## MnCr2S4 [P-1], neutral Cr vacancy, 28-atom cell
DFT-PBEsol results
remark: doubtful: the moment doesn't fit the electron count, so bands are partly filled on this k-mesh
net spin moment of the cell: 2.314 μB
largest spin moment on one atom: 3.441 μB